DFT results

harmonic transition-state theory on r2SCAN+rVV10//rev-vdW-DF2 gives the surface reaction MoOCl4(ads) + SiI3(ads) → MoOCl3(ads) + SiClI3(ads) on Si-terminated Mo5Si3(110) (remark: the same calculation in rev-vdW-DF2 missed its lab check on barriers; a bond is so stretched that an adsorbate may be little more than its pieces; a much lower path may exist; the path's real top is probably higher; only an estimate, as no saddle converged) a 300 °C reverse rate constant per site at unit coverages, log10(k/s⁻¹) of -17.6.
harmonic transition-state theory on RPBE//rev-vdW-DF2 predicts that the reaction Ru(EtCp)(dmpd)* → Ru(cyclo[C(CH2CH2)CHCHCHCH])(dmpd)* + H* on Ru(10-11) (dmpd: 2,4-dimethylpentadienyl) (remark: an adsorbate's ring lies on the surface, and has nearly left its metal) has a 300 °C reverse rate constant per site at unit coverages, log10(k/s⁻¹) of -17.7.
harmonic transition-state theory on optB88-vdW//rev-vdW-DF2 predicts that the reaction Ir(C2H4)* → Ir* + C2H4* on Al/Ir-terminated IrAl(110) precovered with 5.9 AlCl per nm² (1.02 nm² cell) (remark: the same calculation in rev-vdW-DF2 missed its lab check on clean surfaces' barriers; an adsorbed state may be short-lived; the layer rearranges into a higher form than its reference, and a lower one may exist; only an estimate, as no saddle converged) has a 300 °C reverse rate constant per site at unit coverages, log10(k/s⁻¹) of 0.0.
harmonic transition-state theory on RPBE//rev-vdW-DF2 gives the elementary step H2O2* + O* ⟶ OOH* + OH* on O-precovered Mo(110) at 10.7 O per nm² (in-plane cell area 1.12 nm²) (remark: a bond is so stretched that an adsorbate may be little more than its pieces; a pose with a barely broken bond is lower; includes a transfer of charge that depends on the cell, and is probably overstated; an adsorbed state may be short-lived; the layer has a lower arrangement that the search missed; the layer rearranges into a higher form than its reference, and a lower one may exist; only an estimate, as no saddle converged) a 300 °C reverse rate constant per site at unit coverages, log10(k/s⁻¹) of 1.5.
harmonic transition-state theory on RPBE//rev-vdW-DF2 gives the reaction cyclo[C(CCH2)CCHCHCH]* → cyclo[CCCHCHCH]* + CH2C* on Co/Si-terminated CoSi2(110) (remark: the surface itself rearranges; the barrier may be too low, as DFT didn't follow the whole path) a 300 °C reverse rate constant per site at unit coverages, log10(k/s⁻¹) of 3.4.
harmonic transition-state theory on r2SCAN+rVV10//rev-vdW-DF2 predicts that the reaction Ni(cyclo[CCHCHCHCH])(CH2CHCH2)* → Ni(CH2CHCH2)* + cyclo[CCHCHCHCH]* on Ni/Si-terminated NiSi(010) (axes b < a < c) (remark: the same calculation in rev-vdW-DF2 missed its lab check on barriers) has a 300 °C reverse rate constant per site at unit coverages, log10(k/s⁻¹) of 1.5.
harmonic transition-state theory on RPBE//rev-vdW-DF2 predicts that the reaction Si3H8* → SiH3SiH2* + SiH3* on Si-terminated tetragonal MoSi2(112) precovered with 3.6 (Cp) per nm² (in-plane cell area 1.65 nm²) (remark: the layer rearranges into a higher form than its reference, and a lower one may exist; the barrier may be too high, as the path starts above the reactants' lowest state; the search may have missed a lower arrangement of the layer) has a 300 °C reverse rate constant per site at unit coverages, log10(k/s⁻¹) of 1.8.
harmonic transition-state theory on r2SCAN+rVV10//rev-vdW-DF2 predicts that the surface reaction H2O_ad → OH_ad + H_ad on Si-terminated WSi2(112) (tetragonal phase) in the presence of 14.5 coadsorbed O per nm² (in-plane cell area 1.24 nm²) (remark: the same calculation in rev-vdW-DF2 missed its lab check on clean surfaces' barriers; the surface itself rearranges; the layer rearranges into a lower form than its reference; the layer rearranges into a higher form than its reference, and a lower one may exist; the layer has a lower arrangement that the search missed; may include a further rebuilding of the surface; only an estimate, as no saddle converged) has a 300 °C reverse rate constant per site at unit coverages, log10(k/s⁻¹) of -8.4.
harmonic transition-state theory on r2SCAN+rVV10//rev-vdW-DF2 predicts that the reaction between surface-bound Ta(CH3O)5(NH2) and one hydrogen adatom to give Ta(CH3O)4(NH2) and CH3OH, both adsorbed, on the N-terminated (10-11) face of epsilon-phase TaN (remark: the same calculation in rev-vdW-DF2 missed its lab check on barriers; a bond is so stretched that an adsorbate may be little more than its pieces) has a 300 °C reverse rate constant per site at unit coverages, log10(k/s⁻¹) of -6.9.
harmonic transition-state theory on rev-vdW-DF2 predicts that the reaction SiH2I2* → SiHI2* + H* on Si-terminated IrSi(011) (axes b < a < c) precovered with 2.5 CH2CHCH2 per nm² (in-plane cell area 1.57 nm²) (remark: this method missed its lab check on clean surfaces' barriers; the layer rearranges into a higher form than its reference, and a lower one may exist) has a 300 °C reverse rate constant per site at unit coverages, log10(k/s⁻¹) of -5.3.
harmonic transition-state theory on rev-vdW-DF2 gives the reaction Pt(MeCp)* + O* → Pt(cyclo[C(CH2)CHCHCHCH])* + OH* on Pt(111) (remark: this method missed its lab check on barriers; an adsorbate's ring lies on the surface, and has nearly left its metal; the barrier may be too low, as DFT didn't follow the whole path) a 300 °C reverse rate constant per site at unit coverages, log10(k/s⁻¹) of 5.1.
harmonic transition-state theory on rev-vdW-DF2 predicts that Ni(CO)4* → Ni(CO)3* + CO* on Ni-precovered, Si-terminated NiSi2(111) (15.6 Ni/nm²) (in-plane cell area 1.15 nm²) (remark: this method missed its lab check on clean surfaces' barriers; the saddle is mainly another motion than the bond's breaking) has a 300 °C reverse rate constant per site at unit coverages, log10(k/s⁻¹) of -13.2 and a log10 of the reactive uptake coefficient per gas-surface collision at T = 300 °C of 0.0.